Calculated properties

Q: What does Boltzmann equation in r2SCAN+rVV10 give for MgHgGe2P4 [I-4]?
A: The fraction of the phonon thermal conductivity carried by interband tunneling at 300 K (r2SCAN BTE) is 1.35 %, the κL,max/κL,min (r2SCAN+vdW, 300 K) is 1.14, the vdW-corrected r2SCAN phonon thermal conductivity κph in the direction of poorest heat conduction at 300 K is 5.39 W m⁻¹ K⁻¹, the r2SCAN+vdW average phonon linewidth-to-frequency ratio at 300 K is 0.9 % and the Tr(κL)/3 at 300 K from DFT (r2SCAN) and the Boltzmann transport equation is 5.89 W m⁻¹ K⁻¹.